Simulation summary

elemental silicon-I, Al–vacancy defect pair (Al<sub>Si</sub>–V<sub>Si</sub>), μ<sub>tot</sub>(q = -1) = 2 μB, μ<sub>tot</sub>(q = -2) = 1 μB by HISS (remark: the spin is unsure; it has rearranged away from the named sites; this method missed its lab check) => (-1/-2) defect level above the top of the valence band 1.20 eV, (-1/-2) defect level below the bottom of the conduction band 0.22 eV
B on Sn's site in free-standing monolayer 1T-SnS2 by r2SCAN+rVV10 + spin-orbit coupling (remark: such values missed their lab check) => (+1/-1) defect level above the top of the valence band 1.27 eV, (+1/-1) defect level below the bottom of the conduction band 0.68 eV, ε(+1/-1) vs. vacuum -5.84 eV
NH<sub>3</sub> at an sulfur site in freestanding monolayer 2H-MoS<sub>2</sub> by rev-vdW-DF2 (remark: the same atoms are lower as another defect; such values missed their lab check) => (+1/0) defect level above the top of the valence band 0.14 eV, (+1/0) defect level below the bottom of the conduction band 1.58 eV, ε(+1/0) vs. vacuum -6.02 eV, (0/-1) defect level above the top of the valence band 1.67 eV, (0/-1) defect level below the bottom of the conduction band 0.06 eV, ε(0/-1) vs. vacuum -4.49 eV
α-aluminum(III) oxide, vacancy–vacancy defect pair (V<sub>O</sub>–V<sub>O</sub>), energetically preferred configuration in each charge state by DD-r2SCAN (remark: not checked against measurements) => (+2/+1) defect level above the top of the valence band 4.76 eV, pressure coefficient of ε(+2/+1) − E<sub>V</sub> -18 meV/GPa, rate of change with pressure of E<sub>C</sub> − E<sub>T</sub> for the (+2/+1) level 68 meV/GPa
alpha-molybdenum(IV) telluride, interstitial Al (Al<sub>i</sub>) by r2SCAN+rVV10 with HSE06 band edges + a hydrogenic model with r2SCAN's band mass (remark: a lower state may be missing) => (+1/0) defect level above the top of the valence band 1.16 eV, (+1/0) defect level below the bottom of the conduction band 0.03 eV
ferroelectric orthorhombic hafnium(IV) oxide, Si–H defect pair (Si<sub>Hf</sub>–H<sub>i</sub>), energetically preferred configuration in each charge state by HSE (remark: not checked against measurements) => (+1/-1) defect level above the top of the valence band 3.66 eV, pressure coefficient of ε(+1/-1) − E<sub>V</sub> 27 meV/GPa, rate of change with pressure of E<sub>C</sub> − E<sub>T</sub> for the (+1/-1) level -18 meV/GPa
zinc-blende InP (space group F-43m), Ta on In's site by G0W0 from r2SCAN + r2SCAN+rVV10 relaxation energies (remark: spin-orbit coupling matters here, and is left out; less sure for a partly filled d or f shell; not converged with the cell's size; not checked against measurements) => (+2/+1) defect level above the top of the valence band 0.70 eV
Se monovacancy in 4% biaxially tensile-strained freestanding single-layer 2H-WSe<sub>2</sub> by HSE (remark: a charge is only barely stable; such values missed their lab check) => (0/-1) defect level above the top of the valence band 1.45 eV, (0/-1) defect level below the bottom of the conduction band 0.03 eV, ε(0/-1) vs. vacuum -4.14 eV